Compound	Symmetry	Case	Functional	Remark	Result
K2YBiS4	P2/m	-	r2SCAN+D3(BJ)	-	lowest zone-centre optic mode frequency (negative when imaginary) 58.04 1/cm; average electronic part of the relative permittivity 5.509; n_avg (long-wavelength limit, mean over directions) 2.347
Zr2Si3C4Ge	R3m	at 6 GPa	DFT-PBEsol	-	lowest zone-centre optic mode frequency (negative when imaginary) 21.67 1/cm
Ba2As	I4/mmm	+3% biaxial strain in the (100) plane	DFT-r2SCAN	-	lowest zone-centre optic mode frequency (negative when imaginary) -38.14 1/cm
WAg5	R32	-	DFT-r2SCAN	-	lowest zone-centre optic mode frequency (negative when imaginary) 55.98 1/cm
TaIrCu2	I4/mmm	-	PET-MAD-S 1.6 (machine-learned potential)	-	lowest zone-centre optic mode frequency (negative when imaginary) 119.6 1/cm
HfZrTa2Ge2	I4mm	+1% uniaxial strain along [110]	MACE-MPA-0 (machine-learned potential)	-	lowest zone-centre optic mode frequency (negative when imaginary) 82.37 1/cm
SrMoO4	R-3m	on the lattice of SrUO4	N12	-	lowest zone-centre optic mode frequency (negative when imaginary) -377.8 1/cm
Sn3S5Se	P31m	-	HSE06+D3(BJ)	-	lowest zone-centre optic mode frequency (negative when imaginary) 68.07 1/cm
B11 TiAg	P4/nmm	+2.4% uniaxial strain along [110]	optB88-vdW	-	lowest zone-centre optic mode frequency (negative when imaginary) 84.52 1/cm
YV2Ga2	I4/mmm	at 10 GPa	PET-OMat-S (machine-learned potential)	-	lowest zone-centre optic mode frequency (negative when imaginary) 152.7 1/cm
Ga4CN2O	I-42m	on the lattice of Al4CN2O	DFT-r2SCAN	-	lowest zone-centre optic mode frequency (negative when imaginary) 175.4 1/cm; average electronic part of the relative permittivity 5.466; n_avg (long-wavelength limit, mean over directions) 2.338; double refraction (ne − no) -0.001
Mg3Zn2O5	Immm	at 4 GPa	DFT-PBEsol	-	lowest zone-centre optic mode frequency (negative when imaginary) 132.8 1/cm; mean κ_lat (T = 300 K) 14.85 W/(m·K); average κL at 300 K (isotopically pure) 15.17 W/(m·K)
Mg3ZnSe4	R-3m	-	PET-MAD-S 1.6 (machine-learned potential)	-	lowest zone-centre optic mode frequency (negative when imaginary) 46.68 1/cm
SrMg2O3	Immm	-	DFT-PBEsol	-	lowest zone-centre optic mode frequency (negative when imaginary) 104.4 1/cm; average electronic part of the relative permittivity 3.586; n_avg (long-wavelength limit, mean over directions) 1.894
Pt2CdB	P-3m1	-	DFT-r2SCAN	doubtful: it relaxed to a cell whose proportions differ from the given one's by over 8%	lowest zone-centre optic mode frequency (negative when imaginary) 79.14 1/cm
Na2ScBiS4	P2/m	-	MACE-MPA-0 (machine-learned potential)	-	lowest zone-centre optic mode frequency (negative when imaginary) 71.85 1/cm